First-principles data

## GeNF [Cmc21], (010) surface, ending in F over Ge
r²SCAN+rVV10 results
outward displacement of the outermost F atoms relative to the slab centre: 0.01 Å

## Sn4(C2O4)(PO4)2 [P2_1/c], (010) face, top layer O (out of CO), then Sn, O (out of SnO), O, P, O, Sn (out of SnO), C (out of CO), 4 O, CO, Sn, SnO, O, O, P, P, O, O, SnO, Sn, CO and 4 O
r2SCAN results
outward displacement of the outermost O atoms relative to the slab centre: -0.03 Å

## Tb5Sb3 [P63/mcm], (10-10) surface, ending in Sb over Tb
r²SCAN+rVV10 results
outward displacement of the outermost Sb atoms relative to the slab centre: 0.04 Å

## AgSCN [C2/c], (010) face, top layer S, then C
r2SCAN results
outward displacement of the outermost S atoms relative to the slab centre: -0.03 Å

## 2H-NbS2 [P63/mmc], (0001) surface, ending in S over Nb
r²SCAN+rVV10 results
outward displacement of the outermost S atoms relative to the slab centre: 0.01 Å

## RuSe2 [Pa-3], (111) surface, ending in 3 Se over Se
r2SCAN results
outward displacement of the outermost Se atoms relative to the slab centre: -0.09 Å

## orthorhombic CoSe2, (110) face, top layer Se, then Se and 2 Co
r2SCAN results
outward displacement of the outermost Se atoms relative to the slab centre: -0.17 Å

## BaSn2Sb2 [R-3m], (0001) surface, ending in Sn over Sb
r²SCAN+rVV10 results
outward displacement of the outermost Sn atoms relative to the slab centre: 0.02 Å

## Rh3Ga5 [P-1], (01-1) face, top layer a half layer of Ga, then 2 Ga and Rh
r2SCAN results
outward displacement of the outermost Ga atoms relative to the slab centre: -0.38 Å

## Mn2Ga5 [P4/mbm], (310) face, top layer Ga, then Mn
r2SCAN results
outward displacement of the outermost Ga atoms relative to the slab centre: 0.34 Å

## Sr2Au3InGe4 [P-4m2], (112) face, top layer Au, then Ge
r2SCAN results
outward displacement of the outermost Au atoms relative to the slab centre: -0.42 Å

## MgCN2 [R-3m], (11-20) face, top layer MgCN2, then MgCN2
r2SCAN results
outward displacement of the outermost Mg atoms relative to the slab centre: -0.23 Å
outward displacement of the outermost N atoms relative to the slab centre: 0.02 Å
outward displacement of the outermost C atoms relative to the slab centre: 0.04 Å